When MoO2Br adsorbed on Mo(111) is calculated with r²SCAN+rVV10//rev-vdW-DF2 (remark: the same calculation in rev-vdW-DF2 missed its lab check on binding energies), the adsorption free energy in the harmonic approximation at 200 °C and 10 Pa is -6.01 eV, the adsorption free energy in the harmonic approximation at 300 °C and 10 Pa is -5.70 eV and the adsorption free energy in the harmonic approximation at 400 °C and 10 Pa is -5.39 eV. We ran RPBE//rev-vdW-DF2 on C2H4/Ru(10-11) (remark: the same calculation in rev-vdW-DF2 missed its lab check on binding energies) and found that its adsorption free energy in the harmonic approximation at 200 °C and 10 Pa is 0.42 eV, its adsorption free energy in the harmonic approximation at 300 °C and 10 Pa is 0.67 eV and its adsorption free energy in the harmonic approximation at 400 °C and 10 Pa is 0.92 eV. We ran r²SCAN+rVV10//rev-vdW-DF2 on SiH2Br2 adsorbed on the (110) facet of tetragonal-phase MoSi2 terminated by molybdenum and silicon (remark: the same calculation in rev-vdW-DF2 missed its lab check on binding energies; a pose with a barely broken bond is lower; some starts fell apart, so it may be short-lived) and found that its adsorption free energy in the harmonic approximation at 200 °C and 10 Pa is -0.79 eV, its adsorption free energy in the harmonic approximation at 300 °C and 10 Pa is -0.53 eV and its adsorption free energy in the harmonic approximation at 400 °C and 10 Pa is -0.27 eV. We ran RPBE//rev-vdW-DF2 on WBr4/W(110) (remark: the same calculation in rev-vdW-DF2 missed its lab check on binding energies; some starts fell apart, so it may be short-lived) and found that its adsorption free energy in the harmonic approximation at 200 °C and 10 Pa is -2.17 eV, its adsorption free energy in the harmonic approximation at 300 °C and 10 Pa is -1.88 eV and its adsorption free energy in the harmonic approximation at 400 °C and 10 Pa is -1.59 eV. We ran r²SCAN+rVV10//rev-vdW-DF2 on TiI4 adsorbed on Si-terminated C49-TiSi2(021) (axes a < c < b) (remark: the same calculation in rev-vdW-DF2 missed its lab check on binding energies; the surface itself rearranges) and found that its adsorption free energy in the harmonic approximation at 200 °C and 10 Pa is -0.63 eV, its adsorption free energy in the harmonic approximation at 300 °C and 10 Pa is -0.35 eV and its adsorption free energy in the harmonic approximation at 400 °C and 10 Pa is -0.07 eV. We ran RPBE//rev-vdW-DF2 on AlF3/Rh(111) (remark: the same calculation in rev-vdW-DF2 missed its lab check on binding energies) and found that its adsorption free energy in the harmonic approximation at 200 °C and 10 Pa is 0.64 eV, its adsorption free energy in the harmonic approximation at 300 °C and 10 Pa is 0.87 eV and its adsorption free energy in the harmonic approximation at 400 °C and 10 Pa is 1.11 eV. When SiF3I* on Si-terminated IrSi(011) (setting with b < a < c) is calculated with optB88-vdW//rev-vdW-DF2 (remark: the same calculation in rev-vdW-DF2 missed its lab check on binding energies), the adsorption free energy in the harmonic approximation at 200 °C and 10 Pa is 0.71 eV, the adsorption free energy in the harmonic approximation at 300 °C and 10 Pa is 0.95 eV and the adsorption free energy in the harmonic approximation at 400 °C and 10 Pa is 1.19 eV. When CO2/Al3Sc(111) with mixed Al/Sc termination is calculated with rev-vdW-DF2 (remark: this method missed its lab check on binding energies), the adsorption free energy in the harmonic approximation at 200 °C and 10 Pa is -0.02 eV, the adsorption free energy in the harmonic approximation at 300 °C and 10 Pa is 0.24 eV and the adsorption free energy in the harmonic approximation at 400 °C and 10 Pa is 0.49 eV. When SiH3Cl/Ir(111) is calculated with rev-vdW-DF2 (remark: this method missed its lab check on binding energies; some starts fell apart, so it may be short-lived), the adsorption free energy in the harmonic approximation at 200 °C and 10 Pa is 0.67 eV, the adsorption free energy in the harmonic approximation at 300 °C and 10 Pa is 0.88 eV and the adsorption free energy in the harmonic approximation at 400 °C and 10 Pa is 1.09 eV. We ran r²SCAN+rVV10//rev-vdW-DF2 on Cu(dmap)2 adsorbed on Al-terminated θ-CuAl2(001) (dmap: 1-dimethylamino-2-propoxide) (remark: the same calculation in rev-vdW-DF2 missed its lab check on binding energies) and found that its adsorption free energy in the harmonic approximation at 200 °C and 10 Pa is -3.08 eV, its adsorption free energy in the harmonic approximation at 300 °C and 10 Pa is -2.77 eV and its adsorption free energy in the harmonic approximation at 400 °C and 10 Pa is -2.47 eV. When Si2Cl6 adspecies on the Si termination of Mo3Si(110) is calculated with optB88-vdW//rev-vdW-DF2 (remark: the same calculation in rev-vdW-DF2 missed its lab check on binding energies), the adsorption free energy in the harmonic approximation at 200 °C and 10 Pa is 0.59 eV, the adsorption free energy in the harmonic approximation at 300 °C and 10 Pa is 0.86 eV and the adsorption free energy in the harmonic approximation at 400 °C and 10 Pa is 1.12 eV. When CH4* on Si-terminated t-WSi2(112) is calculated with optB88-vdW//rev-vdW-DF2 (remark: the same calculation in rev-vdW-DF2 missed its lab check on binding energies), the adsorption free energy in the harmonic approximation at 200 °C and 10 Pa is 0.61 eV, the adsorption free energy in the harmonic approximation at 300 °C and 10 Pa is 0.76 eV and the adsorption free energy in the harmonic approximation at 400 °C and 10 Pa is 0.91 eV. When O2* on the Si-terminated RhSi(011) surface (MnP structure type, axes b < a < c) is calculated with optB88-vdW//rev-vdW-DF2 (remark: the same calculation in rev-vdW-DF2 missed its lab check on binding energies), the adsorption free energy in the harmonic approximation at 200 °C and 10 Pa is -1.20 eV, the adsorption free energy in the harmonic approximation at 300 °C and 10 Pa is -0.96 eV and the adsorption free energy in the harmonic approximation at 400 °C and 10 Pa is -0.72 eV. When tmeda adsorbed on Ni/Si-terminated NiSi(010) (axes b < a < c) (tmeda: tetramethylethylenediamine) is calculated with optB88-vdW//rev-vdW-DF2 (remark: the same calculation in rev-vdW-DF2 missed its lab check on binding energies), the adsorption free energy in the harmonic approximation at 200 °C and 10 Pa is -0.01 eV, the adsorption free energy in the harmonic approximation at 300 °C and 10 Pa is 0.29 eV and the adsorption free energy in the harmonic approximation at 400 °C and 10 Pa is 0.59 eV. We ran rev-vdW-DF2 on CH3C(CH3)NH adsorbed on Al-terminated Al3Ta(110) (remark: this method missed its lab check on binding energies) and found that its adsorption free energy in the harmonic approximation at 200 °C and 10 Pa is 0.01 eV, its adsorption free energy in the harmonic approximation at 300 °C and 10 Pa is 0.26 eV and its adsorption free energy in the harmonic approximation at 400 °C and 10 Pa is 0.50 eV.